Calculated properties

PBEsol predicts that Cr3N (space group P6322) (-4.5% biaxial strain in the (0001) plane) has a volume of 9.4 Å³/atom.
PET-OMAD-S (machine-learned potential) predicts that MgZnTe2 (space group P-4m2) (1 + 1 superlattice) has a volume of 30.6 Å³/atom.
r2SCAN gives Mg₂Ru₂O₈ClF (space group Cm) a density of 3.142 g/cm³, a mean distance to the nearest neighbour of 1.808 Å, a lattice constant b of 6.940 Å, a lattice constant c of 8.499 Å, a mean distance from F to its 2 nearest neighbours of 1.904 Å and a mean distance from Cl to its 2 nearest neighbours of 2.422 Å.
PET-MAD-S 1.6 (machine-learned potential) predicts that Sc₃Rh₂Pt (space group P4/mmm) (remark: without LO-TO splitting) has a highest zone-center phonon of 287 cm-1.